r2SCAN run on Ag3VSe4 in Pmn21, molybdenum substitutional on vanadium (Mo_V), 1 in every 4 substituted finished: total spin magnetic moment of the cell = 1 Bohr magnetons, largest atomic spin magnetic moment = 0.608 Bohr magnetons
LDA+U run on AlB2-type terbium diboride finished: magnetic moment per atom = 2.1 μB per atom
HSE06 run on antarcticite (CaH12O6Cl2) finished: calculated width of the largest electronic gap close to EF = 6.381 eV, calculated ε(lowest unoccupied) − ε(highest occupied) = 6.381 eV
HSE06 run on Au16Al7Ge in Fmmm, close pair (remark: doubtful: it includes the strain energy of another functional's geometry) finished: E(pair) − E(isolated defects) = -0.152 eV
rVV10 run on HfSnPtS6 in P312, 2D sheet, 2 monolayers finished: electron affinity χ = 5.3 eV
r2SCAN run on Sr2Zn4In3Ge in C222, thallium substitutional on indium (Tl_In) (4-fold site), 1 in every 9 substituted finished: a = 6.399 Å, b-axis lattice constant = 6.396 Å, unit cell dimension c = 11.36 Å, avg. dopant–NN distance (4 neighbors) = 2.750 Å, ΔV/V (per-atom volumes) = 0.549 %
r2SCAN run on TiMnGaC in P63mc, (10-10) surface, 10.2 Å film (remark: doubtful: the cell isn't fully relaxed) finished: work function = 3.7 eV
HSE06 run on Y3PSb2 in I4/mmm, (100) surface, 4.2 Å film (remark: doubtful: it includes the strain energy of another functional's geometry) finished: surface formation energy = 1.0 J/m^2
r2SCAN run on ScNi2Ga in Fm-3m, (110) surface, 8.4 Å film finished: work function = 3.8 eV
r2SCAN+D3(BJ)-ATM run on La8SiBi5 in I-4, neutral oxygen interstitial (O_i), vs. pure elements, 28 atoms/cell (remark: doubtful: it includes the strain energy of another functional's geometry) finished: formation energy E_f = -5.0 eV
SevenNet-l3i5 (machine-learned potential) run on pyrochlore lanthanum stannate, carbon substitutional on oxygen (C_O) (next to 2 Sn), 1 in every 28 substituted finished: substitution energy = 7.7 eV
r2SCAN run on Cs4PdPtTe4 in C2/m finished: heat of formation = -1.0 eV/atom
r2SCAN+D3(BJ) run on smirnite (Bi2TeO5), zirconium substitutional on bismuth (Zr_Bi) (3-fold site), 1 in every 8 substituted finished: a = 11.16 Å, b-axis lattice constant = 16.25 Å, unit cell dimension c = 5.484 Å, avg. dopant–NN distance (3 neighbors) = 2.078 Å, ΔV/V (per-atom volumes) = -5.133 %
r2SCAN+SOC run on PdSn in Pnma finished: N(E) within ~0.2 eV of EF = 0.232 states/eV per atom
PBEsol run on Ti2TaRu4Al in R3m, scandium substitutional on tantalum (Sc_Ta), 1 in every 4 substituted finished: substitution energy = 0.1 eV
SevenNet-0 (machine-learned potential) run on Sr2Cu2ScAlN2 in Imma (remark: doubtful: it relaxed to a cell whose proportions differ from the given one's by over 8%) finished: average volume per atom = 19 Å3/atom